Zn₃NiGd₂ [Pmm2, no. 25] by PET-OMat-S (machine-learned potential) => volume 20.0 Å³/atom